Simulation summary

the reactant complex of the gas-phase abstraction Rh(EtCp)(CO)2 + CH3 → Rh(cyclo[C(CHCH3)CHCHCHCH])(CO)2 + CH4 (doublet state) was studied in ωB97X-D3(BJ), where its molar entropy at 298 K and 1 bar referenced to the isolated reactants equals -103.0 J/(mol K), its Hirshfeld charge of the first reactant fragment equals 0.01 e and its sum of atomic spin populations over the first reactant equals 0.02.